Computed values

Formula  Space group  Case  Method  Result
MnP-type PdGe  Pnma  -  PET-OMAD-S (machine-learned potential)  formation energy -0.52 eV per atom
HgGe2SnSe4  Cmmm  at the lattice parameters of HgGe2SnS4  DFT-LDA  calculated band gap 0.00 eV
MoCrSb4  Cm  -  HSE  density of states within about 0.4 eV of the Fermi energy 0.294 states/eV per atom; maximum atom-resolved spin moment 3.481 μB
V3W2  C2/m  -  r²SCAN  bulk modulus K 241 GPa